We ran LDA on UAsS(100) (P4/nmm, #129) (d_slab = 3.8 Å) and found that its workfunction is 5.14 eV. When Mn3Si4(101) (I4/mmm, #139) (d_slab = 8.5 Å) is calculated with r2SCAN+rVV10, the workfunction is 4.75 eV. We ran r²SCAN on TaMnPt2(100) (I4/mmm, #139) (d_slab = 7.7 Å) and found that its workfunction is 4.66 eV. We ran PBEsol on the (001) surface of Ni4Cu4Zn (I4/mmm) (3.6 Å film) and found that its workfunction is 5.01 eV.